Task: estimate the r²SCAN result for a Ga atom (bonded to 5 O; 3.34 Å from the defect) at an O vacancy (charge +2; the missing O was bonded to 2 Ga and 1 Zn; nearest metals Zn at 2.2 Å, Ga at 2.4 Å, Ga at 2.9 Å, Zn at 3.3 Å and Ga at 3.3 Å) in gallium zinc oxide (amorphous, 5 Ga per 1 Zn) (remark: such values missed their lab check; a learned potential made the glass; includes a lasting rearrangement of the glass).
Answer: ⁷¹Ga quadrupolar coupling constant C_Q -7.3 MHz and electric-field-gradient (EFG) asymmetry η 0.74

Task: estimate the LAK on r2SCAN geometries result for a Ga atom (bonded to 5 O; 2.84 Å from the defect) at an O vacancy (charge +2; the missing O was bonded to 3 Ga; nearest metals Ga at 2.0 Å, Ga at 2.0 Å, Ga at 2.3 Å, Ga at 2.8 Å and Ga at 3.0 Å) in indium gallium oxide (amorphous, 1 In per 5 Ga) (remark: such values missed their lab check; a learned potential made the glass).
Answer: ⁷¹Ga quadrupolar coupling constant C_Q 27.5 MHz

Task: estimate the HSE06 on r2SCAN geometries result for a Ga atom (bonded to 4 O; 3.20 Å from the defect) at an O vacancy with two H 3.4 and 5.8 Å away (charge +2; as one H on metal and a hydroxyl; the missing O was bonded to 2 Ga and 1 Zn; the metals nearest to the vacant site are Ga at 1.7 Å, Ga at 2.0 Å, Zn at 2.2 Å, Ga at 3.3 Å and Zn at 3.4 Å) in gallium zinc oxide (amorphous, 2 Ga per 1 Zn) (remark: such values missed their lab check; a learned potential made the glass; includes a lasting rearrangement of the glass).
Answer: ⁷¹Ga quadrupolar coupling constant C_Q 9.0 MHz

Q: What does LAK on r2SCAN geometries give for a Ga atom (bonded to 4 O; 3.67 Å from the defect) at interstitial H (charge +1; as a hydroxyl; nearest metals Ga at 2.4 Å, Ga at 2.7 Å, Ga at 3.1 Å, Ga at 3.3 Å and Ga at 3.3 Å) in amorphous Ga2O3 (remark: such values missed their lab check; a learned potential made the glass)?
A: The ⁷¹Ga quadrupolar coupling constant C_Q is 13.0 MHz.

Task: estimate the LAK on r2SCAN geometries result for a Ga atom (bonded to 4 O at 1.82 to 1.86 Å) in indium gallium oxide (amorphous, 1 In per 2 Ga) (pristine structure from quench run 7) (remark: such values missed their lab check; a learned potential made the glass).
Answer: ⁷¹Ga quadrupolar coupling constant C_Q 12.4 MHz

Task: estimate the r2SCAN with semicore states result for a Ga atom (bonded to 4 O at 1.80 to 1.84 Å) in amorphous In-Ga-Zn oxide (In:Ga:Zn = 1:4:1) (defect-free, quenched sample 4) (remark: such values missed their lab check; a learned potential made the glass).
Answer: ⁷¹Ga quadrupolar coupling constant C_Q 13.1 MHz